[PBEsol] SrPbSn2O6 (P42/mcm): electron effective mass = 0.53 m_e
[GLLB-SC] AlGa2N3 (Cmc21), -3% uniaxial strain along [001]: electron effective mass = 0.26 m_e
[PBEsol+D3(BJ)] LiAlSe2 (R3m): electron effective mass = 0.18 m_e
[PBEsol] Ba2ZnS3 (Pnma), +1.6% biaxial strain in the (001) plane: electron effective mass = 0.56 m_e
[r²SCAN+D3(BJ)] thiourea (CH4N2S) phase VI, under 4 GPa: electron effective mass = 1.64 m_e
[PBEsol] Ba5Hf4O13 (I4/mmm), uniaxial strain ε = +1% along [001]: electron effective mass = 0.49 m_e
[rVV10] C3H20N4Se10 (Fmm2), at the lattice parameters of C3H20N4S10: electron effective mass = 0.90 m_e
[HSE06] Mg2Zn3Se2O3 (P1), on the lattice of Mg2Zn3S2O3: electron effective mass = 0.21 m_e